Calculated properties

crystal, symmetry, case, theory, remark, result
Hg2GeSiAs4, #82, "gold atom occupying a mercury lattice site (Au_Hg) (site 1 of 2), 1 of 8 replaced", DFT-HSE06, doubtful: it includes the strain energy of another functional's geometry, substitution energy 0.6 eV
LiCaCl3, R3c, "neutral Li-on-Ca antisite, 40-atom cell, from the pure elements", AM05, doubtful: it includes the strain energy of another functional's geometry, defect formation energy 4.8 eV
Na2CN2, #12, "(100) facet, film 9.5 angstroms in thickness", DFT-PBEsol, -, electron affinity 1.7 eV
L21 Zr2TiAl, -, "(110) facet, film 9.5 angstroms in thickness", DFT-HSE06, doubtful, work function 3.9 eV